Computed values

monoclinic (P21/c) Hf0.5Zr0.5O2 with Si on 3.12% of the cation sites, stress-free, one quasi-random Zr16Hf15SiO64 cell
functional: r2SCAN
mean static permittivity (at fixed strain): 18.5
lowest principal static permittivity (at fixed strain): 15.5
middle principal static permittivity (at fixed strain): 18.9
highest principal static permittivity (at fixed strain): 21.1

interstitial-type H defect near the boundary of non-crystalline HfO<sub>2</sub> on non-crystalline In<sub>2</sub>O<sub>3</sub>, 6.8 Å into the amorphous In2O3 from interface 2, bonded to 1 O at charge +1, bonded to 2 In at charge -1
functional: TASK
remark: one site in one model; a metastable level in HSE06; not converged with the cell's size; its depth differs with its charge; the same calculation in HSE06 missed its lab check
transition level above valence band of amorphous In2O3 (0/-1): 0.79 eV

bare Si(100) p(2×2) surface with tilted dimers, Nb atom (in Cl2Nb; bonded to 2 Cl, and to 3 Si of the surface) of reacted NbCl5 (split into Cl2Nb (on Si) and 3 × Cl (on Si)), coverage 0.85 per nm²
functional: r²SCAN ΔSCF on r²SCAN+rVV10 geometries
remark: not checked against measurements; other products may be lower; less sure for a transition metal in a compound
initial-state part of the Nb 3d5/2 shift (relative to Nb bonded to 5 Cl in gaseous NbCl5): -2.34 eV

reaction In(OAc)(g) + e⁻ → In(g) + OAc⁺(g, rearranged) + 2e⁻
functional: CCSD(T)//ωB97X-D3(BJ)
remark: not checked against measurements
thermochemical threshold energy at 0 K: 12.09 eV

step in which adsorbed N<sub>2</sub>H<sub>4</sub> and adsorbed F react to give adsorbed NH<sub>2</sub>NH and adsorbed HF on W(110)
functional: optB88-vdW//rev-vdW-DF2
remark: the same calculation in rev-vdW-DF2 missed its lab check; a lower minimum lies just before the saddle
activation barrier from the separately adsorbed reactants: 0.82 eV

non-crystalline SiCN hydrogenated to 39 at.% H (cell formula Si<sub>36</sub>N<sub>22</sub>C<sub>28</sub>H<sub>54</sub>), reaction Si-CH3 + H2S → Si-SH + CH4 of one molecule with one Si-CH3 bond, at one 1.87 Å bond picked as typical, with the attacked Si bonded to 1 H and 3 C, and the leaving C to 3 H and 1 Si at angles of 105°, 113° and 114° to the bond, at the transition state
functional: r²SCAN+rVV10
remark: the glass is a bond-switching model; the highest of 2 saddles
imaginary wavenumber with the rest of the glass held still: 29 cm-1
distance from the attacked Si to the leaving C: 2.47 Å
distance from the attacked Si to the molecule's S: 3.86 Å
distance from the molecule's S to the transferred H: 2.33 Å
distance from the leaving C to the transferred H: 1.13 Å

a-InGaO (In:Ga = 3:1), In atom (neighbours O at 2.05, 2.11, 2.12, 2.20, 2.23 and 2.27 Å; nearest metal Ga at 2.85 Å; 2.73 Å from the defect) at interstitial H (charge +1; as a hydroxyl; nearest metals In at 2.5 Å, In at 2.7 Å, In at 2.7 Å, In at 2.9 Å and In at 3.0 Å)
functional: r2SCAN
remark: not checked against measurements; a learned potential made the glass; includes a lasting rearrangement of the glass; without the cell's charged background, about 0.2 eV higher per unit of positive charge; with the core hole its sign may differ
initial-state In 1s binding-energy shift (relative to its element's mean in the defect-free film): -0.55 eV
initial-state In 1s binding-energy shift (relative to the same atom without the defect): 0.36 eV

Σ11 (113)[1-10] symmetric tilt grain boundary in rock-salt TaC
functional: r2SCAN
shortest C-C distance: 1.46 Å
shortest C-Ta distance: 2.12 Å
shortest Ta-Ta distance: 3.04 Å

the reaction CH2C(NH2)NH2* → CH2C(NH)NH2* + H* on Ni/Si-terminated NiSi(111)
functional: rev-vdW-DF2
remark: not checked against measurements
reaction energy (each species adsorbed separately): -0.49 eV

SiBrI2 adsorbed on Si-terminated TiSi(210) (axes b < c < a)
functional: optB88-vdW//rev-vdW-DF2
remark: the same calculation in rev-vdW-DF2 missed its lab check; some starts fell apart, so it may be short-lived
formation energy (against HBr(g), SiH4(g), HI(g) and H2(g)): -4.45 eV

H<sub>2</sub> adsorbate on a hydroxylated In<sub>2</sub>O<sub>3</sub>(111) surface (bixbyite structure) with a bridging OH coverage of 3.4 per nm², coverage 0.56 per nm², intact
functional: RPBE-D3//r²SCAN+rVV10
remark: not checked against measurements
adsorption energy (negative if bound): -0.08 eV

β-silicon nitride (P6<sub>3</sub>/m), germanium-on-nitrogen substitution (Ge<sub>N</sub>), on the N site with 3 Si neighbours at a mean 1.73 Å, net spin 0 μB at charge +3 and 1 μB at charge +2, in a metastable form at charge +3
functional: HSE06
remark: a lower electronic state was found; one charge is never the lowest (negative U); one vibration describes it poorly; such barriers missed their lab check, and real ones can be far lower
classical capture barrier from the configuration-coordinate curves (hole capture at charge +2): 0.42 eV
Marcus capture barrier (hole capture at charge +2): 0.27 eV

carbon-depositing step CCHCC* → CHCC* + C* on the (0001) face of ruthenium
functional: harmonic transition-state theory on optB88-vdW//rev-vdW-DF2
remark: the same calculation in rev-vdW-DF2 missed its lab check on barriers
log10 of the forward rate constant in s⁻¹ (200 °C): 2.1
log10 of the forward rate constant in s⁻¹ (300 °C): 4.1
log10 of the forward rate constant in s⁻¹ (400 °C): 5.4
log10 of the backward rate constant in s⁻¹ (300 °C, per site at unit coverages): 2.8

one adsorbed Rh atom at a B-type step (triangular microfacet) of Rh(111) with an alternating Rh–In step edge
functional: transition-state theory on PBEsol
remark: the same calculation in r2SCAN+rVV10 missed its lab check on barriers; the adatom is metastable, as it's lower once it enters or rearranges the surface; the added element's arrangement is assumed
rate per path of hopping on the terrace (25 °C): 8.4e+08 s⁻¹
rate per path of hopping on the terrace (100 °C): 4.1e+09 s⁻¹
rate per path of hopping on the terrace (250 °C): 2.5e+10 s⁻¹
rate per path of hopping on the terrace (400 °C): 6.6e+10 s⁻¹

gas-phase reaction SnMe3(NEt2) → SnHMe3 + EtN=CHMe
functional: transition-state theory on ωB97M(2)//PBE0-D3(BJ)
remark: not checked against measurements
log10 of the high-pressure rate constant in s⁻¹ (200 °C): -14.6
log10 of the high-pressure rate constant in s⁻¹ (300 °C): -9.7
log10 of the high-pressure rate constant in s⁻¹ (400 °C): -6.2

gaseous MoCpBr2, name: dibromo(cyclopentadienyl)molybdenum
functional: PBE0-D3(BJ)//ωB97X-D3(BJ)
remark: not checked against measurements
vertical ionization energy: 7.42 eV
adiabatic ionization energy: 7.17 eV
vertical electron affinity: 1.53 eV
adiabatic electron affinity: 1.74 eV
anion vertical detachment energy: 1.88 eV